First-principles data

PBEsol gives CsZnTlF4 (I4mm) a lowest zone-centre optic mode frequency (negative when imaginary) of 32.55 1/cm.
PET-MAD-S 1.6 (machine-learned potential) gives MgScTa (I4mm) a lowest zone-centre optic mode frequency (negative when imaginary) of 153.4 1/cm.
PET-OMat-S (machine-learned potential) predicts that monoclinic Ag₂CdGeS₃Se (Cm, No. 8) has a ΔE_f of -0.34 eV atom⁻¹.
r2SCAN+SOC predicts that Hf4InGeN2 (P-6m2) has a calculated E_g of 0.00 eV.
r2SCAN predicts that stannite copper zinc germanium sulfide (+2.4% uniaxial strain along [001], other dimensions held) (remark: without LO-TO splitting) has a highest-frequency Γ mode without LO–TO splitting of 361 1/cm.
PET-OMat-S (machine-learned potential) gives InGa3As2Sb2 (R3m) (-1.5% biaxial strain in the (11-20) plane) a mean atomic volume of 27.9 Å³/atom.
PBEsol gives rhombohedral Ba₃Lu₄O₉ (R32, No. 155) (remark: without LO-TO splitting) a highest-frequency Γ mode without LO–TO splitting of 677 1/cm.
PET-MAD-S 1.6 (machine-learned potential) predicts that triclinic Pt₄S₄SiSn₃ (P1, No. 1) has a transverse sound velocity v_t of the polycrystalline aggregate of 2.701 km/s and a Debye characteristic temperature from elastic data of 336.0 K.